First-principles data

Q: What does r2SCAN with spin–orbit coupling give for GdLiRb2F6 (Fm-3m)?
A: The spin-only saturation magnetization μ₀M_s is 0.51 T.

Task: estimate the r2SCAN with spin–orbit coupling result for ZnFe4Hf (F-43m).
Answer: spin-only saturation magnetization μ₀M_s 1.22 T

Q: What does r2SCAN with spin–orbit coupling give for VFeCoSn (F-43m)?
A: The spin-only saturation magnetization μ₀M_s is 0.45 T.

Q: What does r2SCAN with spin–orbit coupling give for ZnCo (P4/nmm)?
A: The spin-only saturation magnetization μ₀M_s is 0.84 T.